## WC (10-10) (P-6m2)/CuGaO2 (01-12) (R-3m) stack
r2SCAN+rVV10 results
remark: this method failed a lab check: work of separation
work of separation W_sep: 2.09 J m-2

## SrPd5 (0001) (P6/mmm)/InSe (0001) (P-6m2) stack
r2SCAN+rVV10 results
remark: this method failed a lab check: work of separation
work of separation W_sep: 1.20 J m-2